We ran PET-OMat-S (machine-learned potential) on Nb5Cu (P4/mmm) and found that its formation energy is 0.05 eV/atom.
When Fe_{Mn} in Sc2MnS4 (C2/m) (1 in 4) is calculated with r²SCAN, the a is 13.47 Å, the length of lattice vector b is 3.676 Å, the c lattice constant is 6.410 Å, the ⟨d_NN⟩ (dopant site, 6-fold coordination) is 2.546 Å and the volumetric strain based on volume per atom is -1.032 %.
We ran HSE on yavapaiite-type BaHfP2O8 and found that its a is 8.640 Å, its length of lattice vector b is 5.304 Å and its c lattice constant is 7.913 Å.
We ran DFT-LDA on Cs2NaYCl6 (Fm-3m) and found that its G_Hill is 14.61 GPa, its modulus of elasticity (Hill average) is 37.44 GPa, its elastic tensor component C11 is 59.62 GPa, its elastic tensor component C12 is 12.92 GPa, its elastic tensor component C44 is 10.58 GPa and its ν_H is 0.281.
When a neutral Mg-on-Ga antisite (site 1 of 2) in MgGa2Se2Te2 (P1) (35-atom cell) is calculated with GGA-PBEsol, the calculated width of the largest electronic gap close to E_F is 1.509 eV and the calculated energy of the lowest unoccupied state relative to the highest occupied state is 0.000 eV.
We ran mBEEF on Ta_{In} in chalcopyrite silver indium sulfide (I-42d) (1 in 8) (remark: doubtful: the moment doesn't fit the electron count, so bands are partly filled on this k-mesh) and found that its cell spin magnetic moment is 1.778 μ_B and its highest spin moment of any atom is 1.051 μ_B.
We ran DFT-LDA on Mn3Ir (1 1 1) (Pm-3m) (8.2 Å film) (remark: doubtful: it includes the strain energy of another functional's geometry) and found that its specific surface energy is 2.84 J/m^2.
When the (0001) surface of cesium hexachlorocerate(IV) (Cs2CeCl6) (P-3m1) (18.0 Å film) is calculated with N12-SX, the conduction band minimum below the vacuum level is 3.79 eV.